Computed values

BH2F(ads) on Mo(111); r2SCAN+rVV10//rev-vdW-DF2 (remark: the same calculation in rev-vdW-DF2 missed its lab check on binding energies); harmonic Gibbs free energy of adsorption at 10 Pa and 200 °C -1.03 eV; harmonic Gibbs free energy of adsorption at 10 Pa and 300 °C -0.77 eV; harmonic Gibbs free energy of adsorption at 10 Pa and 400 °C -0.52 eV
gaseous InCl3(NMe3), name: trichloro(trimethylamine)indium; binary-encounter-Bethe (BEB) theory on Hartree-Fock orbitals with an ωB97M-V threshold (remark: not checked against measurements); peak electron-impact TICS 22.6 Å²; E(σ_max) for electron-impact ionization 76 eV
V_O with added S near the a-Al2O3/a-In3GaZn2O8 interface, 0.4 Å from interface 1 on the amorphous Al2O3 side; HSE06 (remark: one site in one model); net magnetic moment (spin only) in charge state +1 1 μ_B; shortest bond length of the S atom, to Al, charge state +1 2.404 Å; IAO atomic charge of S for the defect in charge state +1 -0.14 e; Hirshfeld spin moment of the S atom carrying the most spin, charge state +1 0.64 μ_B
near-interface dangling-bond defect on a C atom bonded to three Si atoms, in SiO2 on the polar (0001)/(000-1) surfaces of 4H-SiC, 0.8 Å into the 4H-SiC from interface 2, the C face, (000-1), of 4H-SiC against SiO2, total charge 0, reaction: C-F + H2O → C-OH + HF; r2SCAN+rVV10 (remark: one path at one site in one model; an end point may not be fully relaxed; not checked against measurements); activation energy of the reverse reaction 3.81 eV
a-InGaZnO (In:Ga:Zn = 2:1:1), O atom (bonded to 1 In, 1 Ga and 2 Zn; 2.90 Å from the defect) at interstitial H (charge -1; as H on metal; nearest metals Zn at 1.7 Å, In at 1.9 Å, In at 2.6 Å, Zn at 2.7 Å and In at 3.0 Å); LAK on r2SCAN geometries (remark: such values missed their lab check; a learned potential made the glass; usually not the lowest form at this charge); ¹⁷O quadrupolar coupling constant C_Q 3.71 MHz
bare Ru(0001) versus amorphous Ta2O5 with 4.7 OH per nm², initial uptake of bis(ethylcyclopentadienyl)ruthenium after the inhibitor butylphosphonic acid (100 Pa; a full layer wherever it stays), precursor at 10 Pa; transition-state theory on r2SCAN+rVV10 (no better than guessing on published processes) (remark: this method missed its lab check on sticking probabilities; first steps on ideal surfaces, not a film's selectivity; one patch of a glass that a learned potential made; the slab has a lower form; this approach missed its lab check on selectivity; uptake on Ru(0001) may be too low; uptake on Ta2O5 may be too low); log10[uptake rate on Ru(0001) / uptake rate on Ta2O5] at 150 °C -14.6; log10[uptake rate on Ru(0001) / uptake rate on Ta2O5] at 250 °C -11.7
the gas-phase dissociative electron attachment e⁻ + Mo(NtBu)Cl2 → MoCl2 + NtBu⁻; ωB97M-V//ωB97X-D3(BJ) (remark: not checked against measurements); Eth (thermochemical, 0 K) 4.51 eV
hexagonal wurtzite AlN with a cation-site Hf fraction of 8.33% and an anion-site C fraction of 8.33%, no applied stress, one SQS realization with cell contents Al44Hf4C4N44; HSE06 (remark: the same calculation in r2SCAN+rVV10 missed its lab check); thickness-extensional coupling factor squared, k_t² 10.4 %